Simulation summary

When ZrN (zirconium nitride) (space group Fm-3m) (uniaxial tension along [100] superimposed on a constant hydrostatic tensile stress of 2 GPa, other stress components relaxed, stress and strain relative to the hydrostatic state) is calculated with r2SCAN (remark: past the first instability in r2SCAN), the strain enthalpy at 10% tensile strain is 125.3 meV atom⁻¹, the strain enthalpy at 12.5% tensile strain is 177.3 meV atom⁻¹ and the strain enthalpy at 15% tensile strain is 228.6 meV atom⁻¹.

We ran r²SCAN+rVV10 on the band of the torsion of CH3 bonded to N (mixed with the skeletal bend at Hf bonded to three N and two O; 3 modes per cell) at the reacting site after the step O-H* + Hf(NMe2)4 → O-Hf(NMe2)3* + HNMe2 on AlN(10-10) with OH and H coadsorbed one per site on all first-layer Al and N atoms respectively (in-plane cell area of 0.9 nm²) (remark: not checked against measurements; noisy force constants; the product may have lower forms; less sure, as it couples to atoms that were held) and found that its infrared band strength per cell for out-of-plane polarisation is 9.6 km/mol.

We ran a mean-field microkinetic model on optB88-vdW//rev-vdW-DF2 (worse than guessing on published processes) on thermal ALD of CuAl2 on Al/Cu-terminated θ-CuAl2(101) from Cu(dmap)2, then Al(N(CH3)2)3, then H2 (doses: 10 Pa for 2 s then 100 Pa for 10 s then 100 Pa for 10 s, with 5 s purges, dmap: 1-dimethylamino-2-propoxide) (remark: this model missed its lab check; the precursor already loosens a ligand as it lands; the model has no sink for the precursor's carbon, so any that stays limits growth; saturation is unsure, as dense layers rebuild the surface; no growth of CuAl2, with solid C favoured; that may be false, as this functional puts deposition too far uphill) and found that its net per-cycle Al growth at 100 °C is 0.00 atoms/nm², its net per-cycle Cu growth at 100 °C is 0.00 atoms/nm², its net per-cycle Al growth at 200 °C is 0.00 atoms/nm² and its net per-cycle Cu growth at 200 °C is 0.099 atoms/nm².

We ran r2SCAN on a complex of a Ga vacancy defect and a Te dopant on a P site in cubic GaP (charge -2, atom: Ga with 3 P at 2.35 to 2.36 Å and 1 Te at 2.61 Å, 2.6 Å from the defect) and found that its ground-state partial charge on gallium from Bader analysis is 0.73 e and its Ga Bader charge variation ΔQ with respect to the perfect lattice is -0.07 e.

When an O atom (bonded to 4 In; 2.72 Å from the defect) at interstitial H (charge +1; as a hydroxyl; nearest metals In at 2.6 Å, In at 2.6 Å, In at 2.9 Å, In at 3.4 Å and In at 3.5 Å) in a-InZnO (In:Zn = 2:1) is calculated with HSE06 on r²SCAN geometries (remark: such values missed their lab check; a learned potential made the glass), the ¹⁷O quadrupolar coupling constant C_Q is 3.38 MHz.

When a complex of a Zn dopant on an In site and a Si dopant on an In site in bixbyite In2O3 (charge +1, spin 1/2, on the In site with 6 O at a mean 2.19 Å and the In site with 6 O at a mean 2.19 Å, about C1 symmetry, nucleus: In with 5 O at 2.09 to 2.19 Å, 4.31 Å from the atom with the most spin) is calculated with DD-PBE0 on HSE06 geometries (remark: a lower, rearranged state exists; the isotropic part lacks core polarization), the ¹¹⁵In isotropic hyperfine constant is -17.3 MHz and the axial component of the ¹¹⁵In hyperfine tensor, (A∥ − a_iso)/2 is 0.32 MHz.

We ran HSE06 on a complex of a La dopant on a Zr site and a La dopant on a Hf site in HfZrO4 (hafnium zirconium oxide) (space group Pc) (polar orthorhombic phase, Hf and Zr in alternate (001) planes, charge -1, spin 1/2, about C1 symmetry, nucleus: Zr with 7 O at 2.03 to 2.26 Å, 2.26 Å from the atom with the most spin) (remark: this charge is never the stable one; the defect's images may have set the spin's place; the isotropic part is numerically unsure by about 3 MHz; the isotropic part lacks core polarization) and found that its zirconium-91 principal hyperfine coupling (smallest in magnitude) is 3.35 MHz, its zirconium-91 principal hyperfine coupling (intermediate in magnitude) is 4.70 MHz and its ⁹¹Zr hyperfine interaction tensor eigenvalue of greatest magnitude is 5.02 MHz.

When a complex of a Zr vacancy defect and the N interstitial in Zr-Al compound Zr4Al3 (space group P6/mmm) (Zr vacancy on the 2d site) is calculated with RPBE + defect scattering theory (remark: not checked against measurements; probably only metastable against splitting into two defects), the direction-averaged residual resistivity per atomic percent in the dilute limit is 61.4 μΩ cm per at.%.

When the band of the rock of CH3 bonded to N (mixed with the rock of CH3 bonded to C; N-C stretch of CH2 bonded to C and N; the higher in wavenumber of 2 such; 6 modes per cell) at the reacting site after the step Hf(NEtMe)4 → Hf(NEtMe)3* + NEtMe* on p(2×2) asymmetric-dimer phase of bare Ge(100) (in-plane cell area of 1.3 nm²) is calculated with r²SCAN+rVV10 (remark: not checked against measurements; the product may have lower forms), the infrared band strength per cell for out-of-plane polarisation is 38 km/mol.

When the elementary step SiHCl3* → SiHCl2* + Cl* on the Si termination of TaSi2(10-12) at 17.7 nm⁻² Ta precoverage (in-plane cell area 1.53 nm²) is calculated with harmonic transition-state theory on r²SCAN+rVV10//rev-vdW-DF2 (remark: the same calculation in rev-vdW-DF2 missed its lab check on clean surfaces' barriers; an adsorbed state may be short-lived; it may split as it lands; the layer has a lower arrangement that the search missed; the saddle is mainly another motion than the bond's breaking; further bonds break past the saddle), the log₁₀ of the forward rate constant kf (s⁻¹) at 200 °C is 12.5, the log₁₀ of the forward rate constant kf (s⁻¹) at 300 °C is 12.6 and the log₁₀ of the forward rate constant kf (s⁻¹) at 400 °C is 12.7.

When the gas-phase dissociative electron attachment e⁻ + PMe2(OSiMe3) → PMe(OSiMe3)⁻ + CH3 is calculated with CCSD(T)//ωB97X-D3(BJ) (remark: not checked against measurements), the 0 K thermochemical threshold energy is 2.39 eV.

When a single ruthenium adatom on the (111) surface of platinum with quarter-monolayer sulfur coverage is calculated with transition-state theory on RPBE (remark: not checked against measurements; the added element's arrangement is assumed; the prefactor is assumed, and may be tenfold off), the adatom hop rate per path along the easy diffusion direction at 25 °C is 150000 s⁻¹, the adatom hop rate per path along the easy diffusion direction at 100 °C is 6.3e+06 s⁻¹, the adatom hop rate per path along the easy diffusion direction at 250 °C is 4.9e+08 s⁻¹ and the adatom hop rate per path along the easy diffusion direction at 400 °C is 5.9e+09 s⁻¹.

When cleavage through a sheet of Pb on Mo sites in the (100) plane of Mo (space group Im-3m) (2.52 Pb per nm² or 1 per 4 primitive cells of the plane, neutral cell, cut between atomic planes 1.58 Å apart) is calculated with r²SCAN+rVV10 on r²SCAN geometries (remark: not checked against measurements; r2SCAN probably overstates the clean faces' magnetism), the energy per unit cross-sectional area to cleave into two relaxed surfaces is 5.77 J/m2.

We ran r²SCAN+rVV10//rev-vdW-DF2 on HCOOH* dissociation to CHOH* and O* on the Ir(211) surface with 1.6 preadsorbed EtCp ligands per nm² (in-plane cell area 1.82 nm²) (remark: the same calculation in rev-vdW-DF2 missed its lab check on clean surfaces' barriers) and found that its forward activation barrier from the adsorbed reactant is 0.69 eV and its activation barrier for the back reaction starting from separately adsorbed products is 1.46 eV.

We ran r2SCAN on an O atom (bonded to 2 In and 1 Ga; 3.45 Å from the defect) at an O vacancy with one H 2.3 Å away (charge -1; as H on metal; the missing O was bonded to 1 In and 3 Ga; the metals nearest to the vacant site are Ga at 1.6 Å, Ga at 1.7 Å, Ga at 2.3 Å, In at 2.7 Å and Ga at 3.3 Å) in a-InGaO (In:Ga = 1:2) (remark: not checked against measurements; a learned potential made the glass; metals trap two of the electrons, and in HSE06 such forms are almost never as stable as charge +1; without the cell's charged background, about 0.2 eV higher per unit of positive charge; with the core hole its sign may differ) and found that its initial-state O 1s core-level binding energy shift relative to the O average in the defect-free film is -0.52 eV and its initial-state O 1s core-level binding energy shift relative to the same atom in the defect-free structure is -0.32 eV.

When the gas-phase dissociative electron attachment e⁻ + Fe(C6H6)(C4H6) → Fe(C6H6)⁻ + 1,3-C4H6 (ligand: butadiene) is calculated with ωB97M-V//ωB97X-D3(BJ) (remark: not checked against measurements; the double hybrid and the other functionals disagree; a ground state's spin is unsure; spin-contaminated), the 0 K thermochemical threshold energy is 1.87 eV.